crystal  space group  system  functional  remark  average DOS within approximately ±0.2 eV of the Fermi level [states/eV per atom]
(110)-oriented CrFeB8 surface  P2/m  film 5.0 angstroms in thickness  PBE  doubtful  0.276